DFT results

slab model of the orthorhombic Pca21 ZrO2 (010) surface (free-standing, 6 cation layers), polar c axis, coverage of 3 H2O per 27 Å² on each face
functional: r2SCAN on r2SCAN+rVV10 geometries
remark: the same calculation in r2SCAN+rVV10 missed its lab check
E_surf (mean of both faces, relative to the crystal and free H2O at 0 K): -0.51 J m⁻²
E_ads per H2O on the clean slab (negative if exothermic): -1.323 eV

Ir(acac)3 adsorbed on Ir(111) precovered with 3.7 NH per nm², 1.61 nm² cell, acac: acetylacetonate
functional: rev-vdW-DF2
remark: this method missed its lab check on clean surfaces; the search may have missed a lower arrangement of the layer; it binds differently on the clean surface
change in adsorbate binding energy from the clean surface (positive = weakened, negative = strengthened): 1.04 eV

hydrogen-occupied oxygen vacancy (one H) in a-In-Ga-Zn-O, metal atomic ratio In:Ga:Zn = 10:1:1, mean across sites
functional: r2SCAN + transition-state theory
remark: a learned potential made the glass; not checked against measurements; in r2SCAN it would probably ionise first at some sites
log10 rate constant (s⁻¹) at 100 °C for M–H → M′–H transfer over the lowest barrier, q = +1: -8.6
log10 rate constant (s⁻¹) at 250 °C for M–H → M′–H transfer over the lowest barrier, q = +1: -2.3
log10 rate constant (s⁻¹) at 400 °C for M–H → M′–H transfer over the lowest barrier, q = +1: 1.2

CHCHCHCHCCHCHCH adsorbed on θ-CuAl2(001) with Al termination
functional: RPBE//rev-vdW-DF2
remark: the same calculation in rev-vdW-DF2 missed its lab check
E_form using CH4 gas and H2 gas as references: 10.89 eV

TiN (titanium nitride) in Fm-3m, cubic, 1/2[1-10](110) slip, εzz = −3% (z ∥ plane normal), enthalpy at the corresponding fixed σzz
functional: DFT-r2SCAN
remark: not checked against measurements
unstable stacking fault energy γ_usf with relaxation only normal to the slip plane: 2122 mJ/m²
fractional slip displacement at the energy maximum, relaxed only along the plane normal: 0.5
ideal shear strength (atoms relaxed only normal to the slip plane): 31.60 GPa

β-phase Si3N4(0001) with 6.0 OH and 6.0 NH per square nanometre and BCl3 adsorbed on it, associative (non-dissociative) adsorption at 0.67 nm⁻²
functional: r2SCAN+rVV10
remark: the surface is metastable, as it has a lower form; a bond of the surface opens
energy cost of deforming the surface to its adsorbed geometry: 1.66 eV
deformation energy of the adsorbate: 1.83 eV
interaction term of the adsorption energy, with adsorbate and surface in their deformed geometries: -4.62 eV
nonlocal dispersion contribution to the adsorption energy: -0.34 eV
ΔZPE of adsorption: 0.03 eV
highest-frequency harmonic mode of the adsorbate: 1098 cm⁻¹

amorphous SiO2 with 4.1 OH per nm², MoCl5 adsorbed, 1.45 nm² cell
functional: transition-state theory on r2SCAN+rVV10
remark: not checked against measurements; one patch of a glass that a learned potential made; the slab has a lower form
Arrhenius activation energy Ea,des for desorption of the intact molecule, T = 250 °C: 0.99 eV
log10 of the desorption prefactor of the molecularly adsorbed species in s⁻¹ at 250 °C: 17.9
lg(k_des/s⁻¹), molecular desorption, T = 150 °C: 6.1
lg(k_des/s⁻¹), molecular desorption, T = 250 °C: 8.3
lg(k_des/s⁻¹), molecular desorption, T = 350 °C: 9.9
lg(k_des/s⁻¹), molecular desorption, T = 450 °C: 10.9

β-gallium oxide in C2/m, monoclinic, substitutional tellurium on the oxygen site (TeO), at the O site with 3 Ga neighbors (average distance 1.91 Å), spin moment 0 μB in the +4 charge state and 1 μB in the +3 charge state
functional: DD-r2SCAN
remark: the same atoms are lower as another defect; a lower electronic state was found; one charge is never the lowest (negative U); an unsure charge correction; from an extrapolated curve; such values missed their lab check
Franck–Condon relaxation energy in charge state +3 after a vertical transition from charge state +4: 2.22 eV

clean Ge(001)-2×1, reaction PH3(g) → PH2* + H* (dissociative adsorption; PH2 goes to the Ge atom and H to the Sn atom) at the two atoms of one dimer (bare Ge and bare Sn), 2.56 nm² cell
functional: r2SCAN+rVV10
ZPE correction to the activation barrier, relative to the adsorbed state: -0.12 eV
change in the transition-state energy on including ZPE, versus separated reactants: -0.03 eV
zero-point energy correction to the adsorption energy before reaction: 0.08 eV
zero-point vibrational contribution to the energy of reaction, with the separated reactants as the zero of energy and the product as the final state: 0.01 eV

polar o-ZrO2 with 6.25% of the cations replaced by Ba and 3.12% of the O sites left vacant as compensation, (001)-oriented film at +2% biaxial strain, single Zr30Ba2O62 special quasirandom structure
functional: DFT-r2SCAN
remark: not checked against measurements
theoretical band gap (counting any defect levels): 4.08 eV

Ruddlesden-Popper Sr3Ti2O7, (001) film clamped to the lattice of LaNiO3, space group Ccce, the ideal Ruddlesden-Popper cell's axes a ≤ b, single domain at 0 K and fixed strain
functional: DFT-PBEsol
remark: the same calculation in r2SCAN+rVV10 missed its lab check
cross-plane relative permittivity εr from the D–E chord between ±1 MV/cm: 37.3
electric-field-induced polarisation normal to the film plane at 1 MV/cm: 3.21 μC/cm2
volumetric energy storage density (ESD) at 1 MV/cm applied across the film thickness: 1.62 J/cm³

Cu_6 on clean GaAs(110), most stable structure located, not reacted with the substrate
functional: r2SCAN+rVV10
remark: this method missed its lab check; may include a change of the surface itself; an atom lies within the surface; a larger cell may hold a lower, longer shape; rests on an intact structure that is metastable against reacting with the surface
detachment energy of one atom to an isolated adatom: 0.65 eV